First-principles data

Calculations on a surface Rh atom (bonded to H and 9 Rh; level with the adsorbate-free surface's top heavy atom; one of 3 alike) beside adsorbed atomic H on adsorbate-free Rh (111) facet (adsorbed at an areal density of 1.01/nm²) with r2SCAN+rVV10 yield a bond length Rh-H of 1.83 Å, a shortest bond length Rh-Rh of 2.65 Å and a longest bond length Rh-Rh of 2.74 Å.